ordered Mg<sub>0.25</sub>Zn<sub>0.75</sub>Se in P-43m, O<sub>i</sub> center, chemically ordered alloy | r²SCAN | r<sub>min</sub>(O–Se), charge state q = +1 1.79 angstrom | r<sub>min</sub>(O–Se), charge state q = 0 1.84 angstrom